formula; symmetry; functional; remark; formation energy referenced to the P3m1 phases of AlBN2 and ScBN2 [meV per atom]
ScAl2B3N6; P31m; RPA@r²SCAN; doubtful: it includes the strain energy of another functional's geometry; 11.82